Simulation summary

trigonal Sr2YO3 (space group P-3m1, #164), P3m1 order with 33% unlike pairs; hybrid DFT (HSE06) (remark: doubtful: it includes the strain energy of another functional's geometry); energy relative to the P-3m1 ordering with 33% unlike pairs: 0.001 meV/atom
BaSn2Te3 (space group P-3m1), P-3m1 order with 17% unlike pairs; r2SCAN0 (remark: doubtful: it includes the strain energy of another functional's geometry); energy relative to the P-3m1 ordering with 33% unlike pairs: -12.36 meV/atom
trigonal Ba2PbS3 (space group P-3m1, #164), P3m1 order with 33% unlike pairs; hybrid DFT (HSE06); energy relative to the P-3m1 ordering with 33% unlike pairs: -0.008 meV/atom
trigonal Sr2MgTe3 (space group P-3m1, #164), P3m1 order with 17% unlike pairs; DFT (PBEsol); energy relative to the P-3m1 ordering with 33% unlike pairs: 3.837 meV/atom